| formula | symmetry | system | method | remark | result | lab value |
|---|---|---|---|---|---|---|
| (1 3 0) GaSbS3 surface | Cmc21, no. 36 | - | r2SCAN+rVV10 | perhaps lowered by a distortion | surface formation energy 0.38 J/m2 | - |
| Ca-Mg-Bi compound CaMg2Bi2 | P-3m1, no. 164 | - | G0W0@r2SCAN (with r2SCAN's spin-orbit coupling added) | - | computed minimum direct band gap (G0W0+SOC) 0.96 eV; computed difference between the direct and fundamental band gaps (G0W0+SOC) 0.00 eV | - |
| HfTa3C2 | P-3m1 | - | r2SCAN | - | E_p,mid/E_p,max of the three principal plasma energies 0.82; solar absorptance of a flat surface 49 %; luminous transmittance in daylight (200 nm film) 0.00 %; plasmonic figure of merit −ε′/ε″ at 555 nm 0.00; reflectivity at 555 nm 47 %; ΔR between polarizations at 555 nm 7 points | - |
| Ag2TeS3 | Cc | (130) surface | r2SCAN+rVV10 | perhaps lowered by a distortion | surface formation energy 0.48 J/m2 | - |
| GdTaB4 | Pbam | - | r2SCAN | - | atomic volume 11.1 Å³ per atom | - |
| K2TeSe3 | P21/c, no. 14 | - | perturbation theory (r2SCAN) | - | optical dielectric constant (AMSET input) 4.3 | - |
| Li2Ca2Si5O13 | P-1 | - | r2SCAN | - | atomic volume 12.2 Å³ per atom | - |
| Mg2Si5N8 | Cc, no. 9 | temperature: 300, grain: 1 | Boltzmann equation in r2SCAN | - | directionally averaged lattice thermal conductivity κ_L at room temperature from the r2SCAN phonon BTE 8.99 W/(m K); lattice thermal conductivity along the least conductive direction at room temperature (BTE, r2SCAN) 6.60 W/(m K); κ_L,max/κ_L,min at room temperature (r2SCAN, BTE) 1.76; average phonon linewidth-to-frequency ratio at room temperature from the Boltzmann transport equation with r2SCAN 1.46 %; off-diagonal share of the lattice thermal conductivity at room temperature from r2SCAN Boltzmann transport 8.78 %; orientationally averaged lattice thermal conductivity κ_lat for 1 nm grains at room temperature from the Boltzmann transport equation with r2SCAN 1.60 W/(m K) | - |
| Y-Co-Ga compound YCoGa2 | Cmcm, no. 63 | wavelength: 633, thickness: 10 | r2SCAN | - | minimum plasma frequency over polarization directions 1.85 eV; E_p,mid/E_p,max of the three principal plasma energies 0.56; reflectivity at 633 nm 51 %; plasmonic figure of merit −ε′/ε″ at 633 nm 0.00; CIELAB L* 78; redness (a*) -3 | - |
| Co-Ga-Al compound CoGa4Al | I4/mcm, no. 140 | - | r2SCAN | - | formation enthalpy -0.14 eV/atom | - |
| vanadium molybdenum carbide VMo2C2 | R-3m, no. 166 | - | PBEsol | - | ρ_ph(300 K) along the most conductive axis 20.84 μΩ-cm; maximum-to-minimum directional resistivity ratio 1.93; resistivity due to phonon scattering at 77 K, calculated with Ziman's formula 2.42 μΩ-cm; phonon-limited temperature coefficient of resistivity α (300 K) 0.420 % per K; electron momentum relaxation time at room temperature (Drude model) 7.6 fs; plasma frequency (PBEsol) 5.10 eV | - |
| barite-type CrBaO4 | - | nonmagnetic calculation | r2SCAN+U | - | ρ 4.55 g/cc | CrBaO4 (hashemite, Pnma): density = 4.5 g/cm³ |
| barium zinc oxide BaZnO2 | P3121, no. 152 | - | PBEsol, with HSE06's band energies | - | weighted electron mobility μ(m*_DOS/m_e)^(3/2) 16 cm²/(V s); c-axis electron mobility (tetragonal, trigonal or hexagonal) 72 cm²/(V s) | - |
| ZnO2 | Pa-3 | - | r2SCAN | - | lattice contribution to the thermal conductivity at room temperature, maximized over direction (Boltzmann equation, r2SCAN functional) 12.86 W/(m K); lattice thermal conductivity enhancement on isotopic purification at room temperature (r2SCAN) 2.25 % | - |
| Ca-La-Ir compound CaLa3Ir8 | R3m, no. 160 | - | r2SCAN | - | magnetic moment 0.00 μB/atom | - |
| Cs3SnTe3 | C2/c | - | r2SCAN+rVV10 | - | formation enthalpy -1.07 eV/atom | - |